Simulation summary

[DFT (PBEsol)] ZrNi2 [Fd-3m]: N(E) within ~0.2 eV of E_F = 1.016 states/eV per atom
[r2SCAN meta-GGA] HgSnAsBi [R3m]: N(E) within ~0.2 eV of E_F = 0.404 states/eV per atom
[r2SCAN meta-GGA] CoFe [Cmmm]: N(E) within ~0.2 eV of E_F = 0.493 states/eV per atom, average v_F = 5.807 10⁵ m/s, spin polarization near the Fermi level = -47.50 %, maximum spin magnetic moment on a single atom = 2.826 Bohr magnetons; vs lab value: CoFe (Pm-3m): ordered moment 2.9 μB (for Fe, ordered alloy, neutron diffraction and magnetometer)
[r2SCAN meta-GGA] L12 ScGa3 [Pm-3m], constrained to the ScAl3 lattice: N(E) within ~0.2 eV of E_F = 0.398 states/eV per atom, average v_F = 7.148 10⁵ m/s, Hill shear modulus = 40.59 GPa, VRH Young's modulus = 104.0 GPa, elastic modulus C11 = 141.7 GPa, elastic modulus C12 = 48.36 GPa
[DFT (PBEsol)] CoNiGe4 [R-3m]: N(E) within ~0.2 eV of E_F = 0.340 states/eV per atom
[DFT (PBEsol)] Sn4Ge3Pb3 [Imm2]: N(E) within ~0.2 eV of E_F = 0.186 states/eV per atom
[optB86b-vdW] AgGaSeTe [P4mm] (remark: doubtful): N(E) within ~0.2 eV of E_F = 0.545 states/eV per atom
[LDA (VWN)] RuPt [R-3m]: N(E) within ~0.2 eV of E_F = 1.418 states/eV per atom, average v_F = 4.338 10⁵ m/s
[DFT-LDA] MnMo2CoGe2 [P3m1]: N(E) within ~0.2 eV of E_F = 0.689 states/eV per atom, spin polarization near the Fermi level = -3.29 %, maximum spin magnetic moment on a single atom = 2.453 Bohr magnetons
[DFT (PBE)] Co3Ir [P4/mmm], constrained to the Co3Cu lattice: N(E) within ~0.2 eV of E_F = 1.286 states/eV per atom, average v_F = 3.105 10⁵ m/s, spin polarization near the Fermi level = -18.81 %, maximum spin magnetic moment on a single atom = 1.638 Bohr magnetons
[rev-vdW-DF2] MoReTe4 [P-6m2], at 4 GPa: N(E) within ~0.2 eV of E_F = 0.647 states/eV per atom
[r2SCAN meta-GGA] CoAuInBi [Pmn2_1], under +4.5% shear between [001] and [010]: N(E) within ~0.2 eV of E_F = 0.548 states/eV per atom, elastic strain energy = 4.315 meV per atom, shear stress component = 1.512 GPa
[r²SCAN+rVV10] MnPt3 [Pm-3m], constrained to the MnCo3 lattice: N(E) within ~0.2 eV of E_F = 0.562 states/eV per atom, spin polarization near the Fermi level = 40.22 %, maximum spin magnetic moment on a single atom = 3.273 Bohr magnetons; vs lab value: unstrained MnPt3 (phase not stated): ordered moment 3.6 μB (for Mn, 77 K, atomically ordered)
[DFT (PBE)] SrYIr4C4 [F222], external pressure of 8 GPa: N(E) within ~0.2 eV of E_F = 0.391 states/eV per atom
[r2SCAN meta-GGA] Co2NiCu [Pmm2]: N(E) within ~0.2 eV of E_F = 0.842 states/eV per atom, average v_F = 3.210 10⁵ m/s, spin polarization near the Fermi level = -67.40 %, maximum spin magnetic moment on a single atom = 1.919 Bohr magnetons
[DFT (PBE)] LaRhIn [P-62m]: N(E) within ~0.2 eV of E_F = 0.793 states/eV per atom